Relaxed structures from a DFT study of Al on Hf's site next to Ga on Hf's site in HfZrO4 (Pc); polar orthorhombic phase, Hf and Zr in alternate (001) planes

They can include metastable forms, forms that only their symmetry keeps from distorting, and reference structures, such as a clean host or a free molecule. Many lattices were held, and may come from another functional. Learned potentials proposed many of the starting structures, and made any amorphous part.

A supercell with the defect (1 Al, 1 Ga, 22 Hf, 96 O and 24 Zr atoms, charge -1, net moment 1 μB), relaxed in HSE06:
144
Lattice="-5.2731 -10.1022 5.0861 -5.25 5.0511 -10.1482 5.2808 -5.0511 -10.1641" pbc="T T T"
Zr -0.123 -1.199 -17.765
O -1.478 -4.878 -16.501
O -1.43 0.184 -16.468
O -0.718 -2.193 -15.973
Hf -2.457 -6.225 -15.235
Hf 0.168 -3.869 -15.245
Hf -2.451 -1.176 -15.225
O -3.808 -5.231 -13.956
O -1.182 -4.881 -13.982
O -3.753 -0.136 -13.951
O -1.15 0.169 -13.94
O -1.902 -7.252 -13.461
O -4.543 -7.912 -13.422
O -4.526 -2.85 -13.447
O 0.729 -2.893 -13.432
O -1.903 -2.191 -13.444
Zr -2.773 -8.905 -12.666
Zr -5.419 -6.245 -12.668
Zr -0.142 -6.236 -12.71
Zr -2.775 -3.864 -12.687
Zr 2.519 -3.899 -12.726
Zr -0.122 -1.208 -12.682
Zr -2.738 1.205 -12.652
O -4.051 -10.278 -11.393
O -1.411 -9.952 -11.405
O -4.054 -5.219 -11.401
O 1.234 -5.245 -11.441
O -1.405 -4.881 -11.438
O 3.849 -4.882 -11.382
O -4.024 -0.183 -11.409
O -1.393 0.173 -11.363
O -3.363 -7.89 -10.887
O -6.012 -7.266 -10.866
O -0.724 -7.27 -10.928
O 1.93 -2.856 -10.921
O -3.338 -2.849 -10.879
O -5.98 -2.196 -10.886
O -0.713 -2.219 -10.9
O -3.343 2.213 -10.881
Hf 0.195 -8.915 -10.151
Hf 0.205 -3.882 -10.177
Hf -2.447 -11.286 -10.139
Hf -5.08 -8.923 -10.126
Hf -2.433 -6.22 -10.14
Hf 2.827 -6.237 -10.145
Hf -5.078 -3.854 -10.135
Hf -2.433 -1.191 -10.131
Hf -5.05 1.179 -10.146
O -3.804 -10.279 -8.874
O -1.168 -9.945 -8.893
O -3.81 -5.228 -8.871
O 1.458 -5.231 -8.873
O -6.443 -4.867 -8.872
O -1.158 -4.88 -8.935
O 4.092 -4.887 -8.875
O -3.788 -0.175 -8.899
O -6.448 0.184 -8.918
O -1.158 0.181 -8.804
O -1.917 -12.287 -8.36
O -4.552 -7.91 -8.352
O 0.711 -7.903 -8.377
O -1.905 -7.276 -8.414
O 3.359 -7.243 -8.368
O -4.556 -2.846 -8.363
O 0.757 -2.839 -8.442
O -7.204 -2.182 -8.364
O -1.877 -2.211 -8.368
O -4.526 2.198 -8.374
O -7.17 -7.224 -8.346
Zr -0.156 -11.294 -7.602
Zr -2.773 -8.905 -7.6
Zr 2.457 -8.907 -7.626
Zr -5.407 -6.219 -7.582
Zr -0.165 -6.201 -7.565
Zr -8.045 -3.856 -7.581
Zr 2.433 -3.875 -7.576
Zr -2.783 -3.847 -7.581
Zr -5.431 -1.165 -7.621
Zr -0.139 -1.241 -7.584
Zr -2.773 1.125 -7.53
O -1.605 -5.078 -6.496
O -4.213 -0.035 -6.438
O -4.055 -10.285 -6.31
O 1.188 -10.274 -6.334
O -1.44 -9.948 -6.325
O -9.328 -5.229 -6.307
O -4.127 -5.15 -6.305
O 1.139 -5.171 -6.26
O -6.712 -4.875 -6.312
O -1.538 -0.149 -6.211
O -0.36 -2.631 -5.865
O -0.726 -12.31 -5.787
O -3.38 -7.882 -5.826
O 1.893 -7.881 -5.827
O -5.995 -7.263 -5.797
O -0.742 -7.31 -5.818
O -8.635 -2.842 -5.8
O -3.268 -2.758 -5.781
O 1.853 -2.833 -5.755
O -5.987 -2.189 -5.811
O -3.357 2.207 -5.785
Hf 0.169 -13.988 -5.064
Hf -2.468 -11.305 -5.054
Hf 0.168 -8.933 -5.068
Hf -2.446 -6.223 -5.072
Hf -5.083 -8.931 -5.048
Hf -7.71 -6.234 -5.035
Hf -5.072 -3.821 -5.041
Ga -2.547 -1.231 -4.919
Al 0.426 -3.947 -4.824
O -1.048 -4.861 -3.963
O -3.806 -0.204 -3.892
O -3.82 -10.273 -3.784
O -1.192 -9.929 -3.796
O -9.071 -5.21 -3.784
O -3.766 -5.19 -3.801
O -6.423 -4.879 -3.799
O -1.149 0.235 -3.718
O -4.528 -7.889 -3.295
O -7.19 -7.255 -3.259
O -1.905 -7.218 -3.264
O -4.543 -2.86 -3.259
O 0.735 -2.89 -3.265
O -1.903 -2.159 -3.333
O -1.935 -12.299 -3.248
Zr -0.137 -6.203 -2.578
Zr -2.741 -3.83 -2.563
Zr -2.792 -8.896 -2.511
Zr -5.423 -6.245 -2.521
Zr -0.144 -1.21 -2.54
O -1.413 -4.878 -1.32
O -4.101 -10.274 -1.234
O -1.441 -9.925 -1.242
O -4.06 -5.238 -1.248
O -6.035 -7.35 -0.771
O -3.374 -7.904 -0.717
O -3.349 -2.856 -0.739
O -0.74 -2.226 -0.747
Hf -2.459 -11.263 0.034
Hf -2.46 -6.226 -0.018
Hf -5.118 -8.954 0.063
O -3.822 -10.28 1.288
O -3.829 -5.229 1.267
O -4.563 -7.906 1.799
